Simulation summary

Crystal; Symmetry; System; Functional; Remark; Result; measured
Co₂Os; C2/c; -; optB88-vdW; -; density of states within about 0.4 eV of the Fermi level 1.216 states/eV per atom; -
YNi₂B₂C(100) surface; I4/mmm; 7.0 Å film; GGA-PBEsol; -; work function 4.19 eV; -
Ba₃SnRu₂O₉; P-3m1; -; SevenNet-0 (machine-learned potential); -; formation energy -1.89 eV per atom; -
ZrSSe; P3m1; two-dimensional (2D) nanosheet, 2 layers; HSE06@PBE; doubtful; electron affinity 4.76 eV; -
chalcopyrite MgSiN₂(110) surface; -; 4.9 Å film; AM05; doubtful: it includes the strain energy of another functional's geometry; surface energy 2.09 J/m²; -
ZrTiPt₂Se₄Te₄; -; two-dimensional (2D) nanosheet; LDA; doubtful; electron affinity 4.79 eV; -
orthorhombic tridymite (SiO₂); C222₁; (110) surface, 13.2 Å film; PBE+D3(BJ); -; ionization energy 6.53 eV; SiO2 (amorphous): ionisation energy = 9.4 eV
PbSnSeTe; R3m; (11-20) surface, 4.4 Å film; r²SCAN; -; calculated band gap 1.29 eV; -
Al₂PAs; P-4m2; neutral vacant Al site, 32-atom cell, from the pure elements; PBE+D3; doubtful: it includes the strain energy of another functional's geometry; formation energy 4.57 eV; -
TiN; I4/mmm; under +3.6% of biaxial strain in the (001) plane; GGA-PBE; -; "lattice constant a 3.113 Å; lattice constant c 4.184 Å"; -
In; Fm-3m; (001) surface, 12.0 Å film; GGA-PBE; -; "mean distance to the nearest neighbour 3.375 Å; distance between the film's outermost nuclei 9.554 Å; shortest distance between two atoms 3.372 Å"; -
CoTi; Pm-3m; -; GGA-PBEsol; -; "mean Fermi velocity 3.224 10⁵ m/s; largest spin moment on one atom 0.750 μB"; -
Nb₂WCrN₂; P4mm; -; r²SCAN; -; density of states within about 0.2 eV of the Fermi level 0.312 states/eV per atom; -
SnSiO4; I41md; -; r²SCAN; -; "lattice constant a 6.371 Å; lattice constant c 5.900 Å; density 5.847 g/cm³; mean distance to the nearest neighbour 1.808 Å; mean distance from Sn to its 6 nearest neighbours 2.030 Å"; -
HfIrSi₂; Pmn2₁; -; GGA-PBE; -; density of states within about 0.2 eV of the Fermi level 0.395 states/eV per atom; -
TiO₂; -; thin film exposing the (110) face, about 8 Å thick; GGA-PBEsol; -; electron affinity 4.38 eV; -
Mg₄ZnO₅(001) surface; Immm; 7.4 Å film; rigid-ion Morse (force field); -; surface energy 2.04 J/m²; -
tetradymite-type Sb2SeTe2; R-3m; Bi substituting for Se, under -0.8% of biaxial strain in the (0001) plane (on the ordered crystal's own axes), 1 in 7; PBE+D3(BJ); -; "lattice constant a 4.153 Å; lattice constant c 29.68 Å; mean distance from the doped site to its 6 nearest neighbours 3.072 Å; change in volume per atom 0.456 %"; -
MgAl2H8; -; Pb substituting for Al in a sheet, 1 in 8; GGA-PBEsol; doubtful; work function 4.28 eV; -
GaAl₂B₂As₅; Imm2; neutral vacant As site (next to 2 B and 2 Ga), 50-atom cell, from the pure elements; GGA-PBEsol; -; formation energy 2.62 eV; -
Sb₈Se₅STe₆; P1; -; PBE+D3(BJ); -; mean distance from Se to its 3 nearest neighbours 2.821 Å; -
InGaS₂; R3m; -; r²SCAN+D3(BJ); -; hole mass (harmonic mean over directions) 0.351 m_e; -
W₃SiGe₅; Fmm2; -; SevenNet-l3i5 (machine-learned potential); -; "transverse speed of sound in a polycrystal 2.707 km/s; elastic Debye temperature 364.0 K"; -
HfZr2N3; C2/m; (100) surface, 20.6 Å film; rev-vdW-DF2; -; density of states within about 0.2 eV of the Fermi level 0.354 states/eV per atom; -
orthorhombic NiGe(010) surface; -; 7.0 Å film; GGA-PBE; -; surface energy 1.43 J/m²; -
fcc Li(001) surface; -; 15.1 Å film; SCAN; -; work function 3.12 eV; Li (Im-3m): work function = 2.93 eV (polycrystal, field emission)
bcc Fe(111) surface; -; 7.2 Å film; GGA-PBE; -; "density of states within about 0.2 eV of the Fermi level 1.070 states/eV per atom; spin polarisation near the Fermi level -9.60 %; largest spin moment on one atom 2.983 μB"; -
Al₄GaB₇N₁₂; P3m1; -; GGA-PBEsol; -; "density 3.733 g/cm³; mean distance to the nearest neighbour 1.619 Å; lattice constant a 5.612 Å; lattice constant c 6.873 Å; mean distance from B to its 4 nearest neighbours 1.651 Å; mean distance from Ga to its 4 nearest neighbours 1.866 Å"; -
fluorite-type NiSi₂(110) surface; -; 13.5 Å film; GGA-PBE; -; density of states within about 0.2 eV of the Fermi level 0.309 states/eV per atom; -
Bi3SbSe3Te3; Pm; -; PET-MAD-S 1.6+D3(BJ) (machine-learned potential); -; bulk modulus 32 GPa; -
zircon-type LuVO₄; I4₁/amd; -; GGA-PBEsol; -; electron effective mass 1.09 electron masses; -
NbWSe₃S; Cm; -; PET-MAD-S 1.6 (machine-learned potential); doubtful: it includes the strain energy of another functional's geometry; energy of mixing from NbWS4 and NbWSe4 in the Pm structure 0.864 meV/atom; -